DFT results

DFT-r2SCAN run on amorphous mixed oxide of indium, gallium and zinc in the atomic proportions 1:3:2, O atom (bonded to 1 In, 1 Ga and 2 Zn; 2.87 Å from the defect) at interstitial H (charge +1; as a hydroxyl; nearest metals Ga at 2.4 Å, In at 2.5 Å, In at 2.5 Å, Zn at 2.7 Å and Ga at 2.9 Å) (remark: not checked against measurements; a learned potential made the glass; without the cell's charged background, about 0.2 eV higher per unit of positive charge; with the core hole its sign may differ) finished: initial-state O 1s binding-energy shift (relative to its element's mean in the defect-free film) = 0.11 eV, initial-state O 1s binding-energy shift (relative to the same atom without the defect) = 0.04 eV
DFT-r2SCAN run on amorphous mixed oxide of indium, gallium and zinc in the atomic proportions 4:2:3, O atom (bonded to 3 In and 1 Zn; 2.79 Å from the defect) at an O vacancy with one H 3.4 Å away (charge -1; as H on metal; the missing O was bonded to 1 In, 1 Ga and 2 Zn; the metals nearest to the vacant site are In at 1.4 Å, In at 2.1 Å, In at 2.1 Å, Zn at 3.0 Å and Ga at 3.4 Å) (remark: not checked against measurements; a learned potential made the glass; metals trap two of the electrons, and in HSE06 such forms are almost never as stable as charge +1; without the cell's charged background, about 0.2 eV higher per unit of positive charge; with the core hole its sign may differ) finished: initial-state O 1s binding-energy shift (relative to its element's mean in the defect-free film) = -0.26 eV, initial-state O 1s binding-energy shift (relative to the same atom without the defect) = -0.17 eV
DFT-r2SCAN run on amorphous indium gallium oxide with an atomic In:Ga ratio of 1:1, O atom (bonded to 3 In and 1 Ga; 3.94 Å from the defect) at an O vacancy (charge +2; the missing O was bonded to 3 In and 1 Ga; nearest metals In at 2.0 Å, In at 2.1 Å, Ga at 2.3 Å, In at 2.5 Å and Ga at 3.3 Å) (remark: not checked against measurements; a learned potential made the glass; without the cell's charged background, about 0.2 eV higher per unit of positive charge; with the core hole its sign may differ) finished: initial-state O 1s binding-energy shift (relative to its element's mean in the defect-free film) = -0.31 eV, initial-state O 1s binding-energy shift (relative to the same atom without the defect) = -0.15 eV
DFT-r2SCAN run on amorphous indium zinc oxide with an atomic In:Zn ratio of 1:1, O atom (bonded to 4 In; 3.24 Å from the defect) at an O vacancy (charge +2; the missing O was bonded to 2 In and 2 Zn; nearest metals Zn at 2.4 Å, In at 2.5 Å, Zn at 2.7 Å, In at 2.8 Å and Zn at 2.9 Å) (remark: not checked against measurements; a learned potential made the glass; without the cell's charged background, about 0.2 eV higher per unit of positive charge; with the core hole its sign may differ) finished: initial-state O 1s binding-energy shift (relative to its element's mean in the defect-free film) = 0.00 eV, initial-state O 1s binding-energy shift (relative to the same atom without the defect) = 0.12 eV
DFT-r2SCAN run on amorphous mixed oxide of indium, gallium and zinc in the atomic proportions 3:2:1, O atom (bonded to 3 In; 2.47 Å from the defect) at interstitial H (charge -1; as H on metal; nearest metals Ga at 1.6 Å, In at 2.3 Å, Zn at 2.7 Å, In at 2.8 Å and In at 3.3 Å) (remark: not checked against measurements; a learned potential made the glass; usually not the lowest form at this charge; without the cell's charged background, about 0.2 eV higher per unit of positive charge; with the core hole its sign may differ) finished: initial-state O 1s binding-energy shift (relative to its element's mean in the defect-free film) = -0.26 eV, initial-state O 1s binding-energy shift (relative to the same atom without the defect) = -0.20 eV
DFT-r2SCAN run on InGaZnO4 in the amorphous state, O atom (bonded to 1 In, 2 Ga and 1 Zn; 2.58 Å from the defect) at an O vacancy with one H 2.6 Å away (charge -1; as H on metal; the missing O was bonded to 1 In, 1 Ga and 1 Zn; the metals nearest to the vacant site are In at 1.5 Å, Ga at 1.6 Å, Ga at 2.6 Å, Ga at 3.5 Å and Ga at 3.6 Å) (remark: not checked against measurements; a learned potential made the glass; the structure isn't a minimum in HSE06; metals trap two of the electrons, and in HSE06 such forms are almost never as stable as charge +1; without the cell's charged background, about 0.2 eV higher per unit of positive charge; with the core hole its sign may differ) finished: initial-state O 1s binding-energy shift (relative to its element's mean in the defect-free film) = -0.28 eV, initial-state O 1s binding-energy shift (relative to the same atom without the defect) = -0.21 eV
DFT-r2SCAN run on amorphous indium zinc oxide with an atomic In:Zn ratio of 5:1, O atom (bonded to 3 In and 1 Zn; 3.83 Å from the defect) at an O vacancy (charge +2; the missing O was bonded to 3 In; nearest metals In at 2.2 Å, In at 2.4 Å, In at 2.7 Å, Zn at 2.9 Å and In at 3.4 Å) (remark: not checked against measurements; a learned potential made the glass; without the cell's charged background, about 0.2 eV higher per unit of positive charge; with the core hole its sign may differ) finished: initial-state O 1s binding-energy shift (relative to its element's mean in the defect-free film) = 0.80 eV, initial-state O 1s binding-energy shift (relative to the same atom without the defect) = 0.21 eV
DFT-r2SCAN run on amorphous mixed oxide of indium, gallium and zinc in the atomic proportions 5:1:6, O atom (bonded to 2 In and 2 Zn; 3.25 Å from the defect) at an O vacancy (charge +2; the missing O was bonded to 2 In and 2 Zn; nearest metals Zn at 2.2 Å, In at 2.2 Å, Zn at 2.6 Å, In at 2.6 Å and Ga at 3.3 Å) (remark: not checked against measurements; a learned potential made the glass; without the cell's charged background, about 0.2 eV higher per unit of positive charge; with the core hole its sign may differ) finished: initial-state O 1s binding-energy shift (relative to its element's mean in the defect-free film) = 0.19 eV, initial-state O 1s binding-energy shift (relative to the same atom without the defect) = 0.15 eV
DFT-r2SCAN run on amorphous In-Ga oxide (In:Ga = 1:5), O atom (bonded to 3 Ga; 2.49 Å from the defect) at an O vacancy holding one H (charge +1; as H on metal; the missing O was bonded to 1 In and 2 Ga; nearest metals Ga at 1.7 Å, In at 2.2 Å, Ga at 2.8 Å, Ga at 3.0 Å and Ga at 3.3 Å) (remark: not checked against measurements; a learned potential made the glass; includes a lasting rearrangement of the glass; without the cell's charged background, about 0.2 eV higher per unit of positive charge; with the core hole its sign may differ) finished: initial-state O 1s binding-energy shift (relative to its element's mean in the defect-free film) = 0.36 eV, initial-state O 1s binding-energy shift (relative to the same atom without the defect) = 0.12 eV
DFT-r2SCAN run on amorphous gallium zinc oxide with an atomic Ga:Zn ratio of 1:5, O atom (bonded to 4 Zn; 2.75 Å from the defect) at interstitial H (charge -1; as a hydroxyl; nearest metals Zn at 2.3 Å, Zn at 2.4 Å, Zn at 2.6 Å, Ga at 2.6 Å and Zn at 2.6 Å) (remark: not checked against measurements; a learned potential made the glass; metals trap two of the electrons, and in HSE06 such forms are almost never as stable as charge +1; includes a lasting rearrangement of the glass; without the cell's charged background, about 0.2 eV higher per unit of positive charge; with the core hole its sign may differ) finished: initial-state O 1s binding-energy shift (relative to its element's mean in the defect-free film) = -0.28 eV, initial-state O 1s binding-energy shift (relative to the same atom without the defect) = -0.37 eV
DFT-r2SCAN run on amorphous In2O3, O atom (bonded to 4 In; 2.49 Å from the defect) at an O vacancy holding two H (charge 0; as two H on metals; the missing O was bonded to 4 In; nearest metals In at 2.0 Å, In at 2.2 Å, In at 2.3 Å, In at 2.4 Å and In at 3.3 Å) (remark: not checked against measurements; a learned potential made the glass; with the core hole its sign may differ) finished: initial-state O 1s binding-energy shift (relative to its element's mean in the defect-free film) = -0.05 eV, initial-state O 1s binding-energy shift (relative to the same atom without the defect) = 0.17 eV
DFT-r2SCAN run on amorphous mixed oxide of indium, gallium and zinc in the atomic proportions 2:1:2, O atom (bonded to 2 In, 1 Ga and 1 Zn; to 2 In and 1 Ga without the defect; 3.61 Å from the defect) at an O vacancy holding one H (charge -1; as H on metal; the missing O was bonded to 3 In and 1 Zn; nearest metals In at 1.8 Å, In at 2.2 Å, Zn at 2.2 Å, In at 2.3 Å and Zn at 3.7 Å) (remark: not checked against measurements; a learned potential made the glass; it may ionize in a larger cell; metals trap two of the electrons, and in HSE06 such forms are almost never as stable as charge +1; without the cell's charged background, about 0.2 eV higher per unit of positive charge; with the core hole its sign may differ) finished: initial-state O 1s binding-energy shift (relative to its element's mean in the defect-free film) = -0.09 eV, initial-state O 1s binding-energy shift (relative to the same atom without the defect) = -0.16 eV